Simulation summary

compound  case  theory  remark  ground-state Bader charge of Ti [e]  Bader atomic charge q(Ti) in the core-hole final state, hole charge counted [e]  CLS_max − CLS_min for Ti 2p3/2 over like atoms (initial state) [eV]
TiO2(001) (anatase, hydroxylated, terminal OH at 4.7 nm⁻²)  surface Ti atom (bonded to 5 O, and to Cl of the adsorbate; 1.6 Å below the adsorbate-free surface's top heavy atom; one of 2 alike) beside intact adsorbed TiCl4, surface coverage 0.78 nm⁻²  r2SCAN on r2SCAN+rVV10 geometries  the real surface's full reconstruction is left out; a bond of the surface opens  2.27  2.07  0.10